First-principles data

| formula | symmetry | theory | remark | result |
|---|---|---|---|---|
| NbTa₄ | I4/m | r2SCAN | - | elastic constant (C11) 276 GPa; elastic constant (C12) 157 GPa; elastic constant (C13) 160 GPa; elastic constant (C33) 270 GPa; elastic constant (C44) 62.3 GPa; elastic constant (C66) 55.7 GPa |
| Sr2Pt2Al | C2/c | r2SCAN | - | elastic constant (C11) 117 GPa; elastic constant (C12) 49.6 GPa; elastic constant (C13) 54.9 GPa; elastic constant (C22) 102 GPa; elastic constant (C23) 48.1 GPa; elastic constant (C33) 122 GPa |
| La5Te5S2 | C2/m | r²SCAN+rVV10 | - | elastic constant (C44) 18.5 GPa; elastic constant (C55) 19.7 GPa; elastic constant (C66) 40.7 GPa; elastic constant (C15) -4.4 GPa; elastic constant (C25) -1.0 GPa; elastic constant (C35) -2.6 GPa |
| C₉H₇ClF₃NO₄S | P1̄ | r²SCAN+rVV10 | - | elastic constant (C24) -2.0 GPa; elastic constant (C25) -1.5 GPa; elastic constant (C26) 0.9 GPa; elastic constant (C34) -2.6 GPa; elastic constant (C35) 2.9 GPa; elastic constant (C36) 1.9 GPa |
| O₉Sc₄Sr₃ | R3 | r2SCAN | - | elastic constant (C11) 246 GPa; elastic constant (C12) 103 GPa; elastic constant (C13) 60.8 GPa; elastic constant (C33) 259 GPa; elastic constant (C44) 42.7 GPa; elastic constant (C14) -3.8 GPa |
| B₁₂CaY | P4/mmm | r2SCAN | - | elastic constant (C11) 473 GPa; elastic constant (C12) 16.4 GPa; elastic constant (C13) 15.6 GPa; elastic constant (C33) 471 GPa; elastic constant (C44) 47.2 GPa; elastic constant (C66) 45.8 GPa |
| MgO₈Sc₂V₂ | C2 | r²SCAN+U | - | elastic constant (C46) -1.1 GPa |
| ClGdH₂O₂ | P2₁/m | r2SCAN | - | elastic constant (C46) 3.9 GPa |
| Tl5Te3 | I4/mcm | r²SCAN+rVV10 | - | elastic constant (C11) 52.1 GPa; elastic constant (C12) 15.5 GPa; elastic constant (C13) 27.8 GPa; elastic constant (C33) 43.0 GPa; elastic constant (C44) 18.1 GPa; elastic constant (C66) 16.3 GPa |
| GaSrY | Cmcm | r2SCAN | - | elastic constant (C44) 14.9 GPa; elastic constant (C55) 33.7 GPa; elastic constant (C66) 23.3 GPa |
| selenium disulfide (SeS₂) | C2 | r²SCAN+rVV10 | - | elastic constant (C11) 15.2 GPa; elastic constant (C12) 7.6 GPa; elastic constant (C13) 13.8 GPa; elastic constant (C22) 16.8 GPa; elastic constant (C23) 16.6 GPa; elastic constant (C33) 108 GPa |
| platinum pyrophosphate (PtP₂O₇) | P2₁/c | r2SCAN | - | elastic constant (C46) -22.3 GPa |
| monoclinic F₆InKRb₂ | - | r2SCAN | - | elastic constant (C46) 2.4 GPa |
| Ca₃Ga₄Ge₂ | C2/m | r2SCAN | - | elastic constant (C11) 90.3 GPa; elastic constant (C12) 28.7 GPa; elastic constant (C13) 31.0 GPa; elastic constant (C22) 150 GPa; elastic constant (C23) 28.2 GPa; elastic constant (C33) 114 GPa |
| Hf₂Se₆Ta | C2/m | r²SCAN+rVV10 | - | elastic constant (C46) 21.7 GPa |
| SrCuMg30O32 | P4/mmm | r2SCAN | - | elastic constant (C11) 276 GPa; elastic constant (C12) 108 GPa; elastic constant (C13) 94.6 GPa; elastic constant (C33) 312 GPa; elastic constant (C44) 143 GPa; elastic constant (C66) 138 GPa |
| Ba₄O₁₂Pt₃Y | C2/m | r2SCAN | - | elastic constant (C44) 23.0 GPa; elastic constant (C55) 37.0 GPa; elastic constant (C66) 45.3 GPa; elastic constant (C15) 13.6 GPa; elastic constant (C25) -0.3 GPa; elastic constant (C35) -0.4 GPa |
| barium trisulfide (BaS₃) | P2₁2₁2 | r²SCAN+rVV10 | - | elastic constant (C11) 65.2 GPa; elastic constant (C12) 19.2 GPa; elastic constant (C13) 16.2 GPa; elastic constant (C22) 73.9 GPa; elastic constant (C23) 16.9 GPa; elastic constant (C33) 75.2 GPa |
| BNbS | R3̄m | r²SCAN+rVV10 | - | elastic constant (C11) 317 GPa; elastic constant (C12) 70.2 GPa; elastic constant (C13) 18.0 GPa; elastic constant (C33) 77.5 GPa; elastic constant (C44) 17.2 GPa; elastic constant (C14) 1.4 GPa |
| Ba2CaS3 | Immm | r²SCAN+rVV10 | - | elastic constant (C11) 86.9 GPa; elastic constant (C12) 17.6 GPa; elastic constant (C13) 44.0 GPa; elastic constant (C22) 108 GPa; elastic constant (C23) 18.8 GPa; elastic constant (C33) 91.6 GPa |
| AgS₄Tl₂V | C2/c | r²SCAN+rVV10 | - | elastic constant (C44) 7.9 GPa; elastic constant (C55) 3.5 GPa; elastic constant (C66) 7.6 GPa; elastic constant (C15) 1.7 GPa; elastic constant (C25) -0.7 GPa; elastic constant (C35) -2.8 GPa |
| La₄N₂STe₂ | C2/m | r²SCAN+rVV10 | - | elastic constant (C11) 94.6 GPa; elastic constant (C12) 37.4 GPa; elastic constant (C13) 27.4 GPa; elastic constant (C22) 112 GPa; elastic constant (C23) 40.1 GPa; elastic constant (C33) 105 GPa |
| Ni₁₀ScSr | Pmmm | r2SCAN | - | elastic constant (C44) 59.8 GPa; elastic constant (C55) 63.9 GPa; elastic constant (C66) 75.0 GPa |
| AlCu | P2₁/m | r2SCAN | - | elastic constant (C44) 72.3 GPa; elastic constant (C55) 80.8 GPa; elastic constant (C66) 77.9 GPa; elastic constant (C15) -9.6 GPa; elastic constant (C25) 2.3 GPa; elastic constant (C35) -10.4 GPa |
| zinc orthotitanate (Zn₂TiO₄) | C2/m | r2SCAN | - | elastic constant (C46) 10.5 GPa |
| BiO₆RuSc | P3̄1c | r2SCAN | - | elastic constant (C11) 244 GPa; elastic constant (C12) 93.6 GPa; elastic constant (C13) 82.4 GPa; elastic constant (C33) 138 GPa; elastic constant (C44) 88.2 GPa; elastic constant (C15) 10.8 GPa |
| InTe₂ | Cmcm | r²SCAN+rVV10 | elastically unstable | elastic constant (C44) -18.3 GPa; elastic constant (C55) 18.6 GPa; elastic constant (C66) 10.9 GPa |
| Sr(ClO4)2·4H2O | P-1 | r²SCAN+rVV10 | - | elastic constant (C44) 11.8 GPa; elastic constant (C55) 8.5 GPa; elastic constant (C66) 11.4 GPa; elastic constant (C14) 0.6 GPa; elastic constant (C15) -1.0 GPa; elastic constant (C16) 0.4 GPa |
| zinc metaborate (ZnB₂O₄) | C2/c | r2SCAN | - | elastic constant (C44) 137 GPa; elastic constant (C55) 74.8 GPa; elastic constant (C66) 39.7 GPa; elastic constant (C15) -25.8 GPa; elastic constant (C25) -64.5 GPa; elastic constant (C35) -66.6 GPa |
| Tutton's salt K₂Zn(SO₄)₂·6H₂O | - | r2SCAN | - | elastic constant (C46) -0.2 GPa |
| MoS₄Ta | Cmm2 | r²SCAN+rVV10 | elastically unstable | elastic constant (C44) -7.9 GPa; elastic constant (C55) 80.5 GPa; elastic constant (C66) 24.2 GPa |
| AlGa₂NiPt₂Ti₃ | Amm2 | r2SCAN | - | elastic constant (C11) 191 GPa; elastic constant (C12) 136 GPa; elastic constant (C13) 139 GPa; elastic constant (C22) 292 GPa; elastic constant (C23) 113 GPa; elastic constant (C33) 287 GPa |